| Crystal | Case | Method | CQ(⁶⁹Ga) [MHz] | N↑ − N↓ in the atom's Voronoi cell [electrons] |
|---|---|---|---|---|
| hexagonal GaN | Li_{Ga}-Sn_{Ga}, charge 0, spin 1/2, about C1 symmetry, nucleus: Ga with 4 N at 1.94 to 1.95 Å, 3.51 Å from the atom with the most spin | PBEsol on HSE06 geometries | 1.06 | -0.001 |
| monoclinic Ga2O3 | Be_{Ga}-Ti_{Ga}, charge +1, spin 1/2, on the Ga site with 4 O at a mean 1.84 Å and the Ga site with 6 O at a mean 2.00 Å, about Cs symmetry, nucleus: Ga with 4 O at 1.83 to 1.88 Å, 3.35 Å from the atom with the most spin, mean of 2 alike | PBEsol on HSE06 geometries | 19.9 | 0.000 |